Calculated properties

According to r²SCAN+rVV10, BaAu2GeSe3S in P1 has an electrons per atom (filled shells, Ba 5p) of 6.0, a band centre from the valence band top (filled shells, Ba 5p) of -13.57 eV, an electrons per atom (filled shells, Au 5d) of 9.6, a band centre from the valence band top (filled shells, Au 5d) of -3.67 eV, an electrons per atom (filled shells, Ge 4s) of 1.3 and a band centre from the valence band top (filled shells, Ge 4s) of -10.47 eV.

At the r²SCAN level, ZnIn7 in Fm-3m shows an electrons per atom (filled shells, Zn 3d) of 10, a band centre from the Fermi level (filled shells, Zn 3d) of -7.34 eV, an electrons per atom (filled shells, In 5s) of 1.3, a band centre from the Fermi level (filled shells, In 5s) of -4.61 eV, an electrons per atom (filled shells, In 5p) of 1.8 and a band centre from the Fermi level (filled shells, In 5p) of -3.71 eV.

According to r²SCAN, Ni8ZnGe2 in C2/m has an electrons per atom (filled shells, Ge 4p) of 3.1 and a band centre from the Fermi level (filled shells, Ge 4p) of -4.81 eV.

At the r²SCAN level, LiHoSe2 in R-3m shows an electrons per atom (filled shells, Ho 5d) of 1.8, an electrons per atom (filled shells, Se 4p) of 4.9 and a band centre from the valence band top (filled shells, Se 4p) of -1.91 eV.

According to r²SCAN, Y3Ni2Ge2 in Immm has an electrons per atom (filled shells, Y 4d) of 2.0, a band centre from the Fermi level (filled shells, Y 4d) of -2.10 eV, an electrons per atom (filled shells, Ni 3d) of 8.9, a band centre from the Fermi level (filled shells, Ni 3d) of -1.88 eV, an electrons per atom (filled shells, Ge 4s) of 1.4 and a band centre from the Fermi level (filled shells, Ge 4s) of -8.73 eV.

At the r²SCAN+U level, RaCeBr4 in C2/c shows an electrons per atom (filled shells, Ce 5d) of 1.6, a band centre from the valence band top (filled shells, Ce 5d) of -3.86 eV, an electrons per atom (filled shells, Ce 4f) of 1.4, a band centre from the valence band top (filled shells, Ce 4f) of -0.98 eV, an electrons per atom (filled shells, Br 4p) of 5.6 and a band centre from the valence band top (filled shells, Br 4p) of -5.39 eV.

At the r²SCAN level, Nb12MnAl3 in Pmmm shows an electrons per atom (filled shells, Nb 4d) of 4.3, a band centre from the Fermi level (filled shells, Nb 4d) of -1.86 eV, an electrons per atom (filled shells, Mn 3d) of 5.6, a band centre from the Fermi level (filled shells, Mn 3d) of -2.52 eV, an electrons per atom (filled shells, Al 3p) of 2.2 and a band centre from the Fermi level (filled shells, Al 3p) of -2.46 eV.

According to r²SCAN, CuRh(SO4)2 in C2/m has an electrons per atom (filled shells, O 2p) of 4.6 and a band centre from the Fermi level (filled shells, O 2p) of -5.82 eV.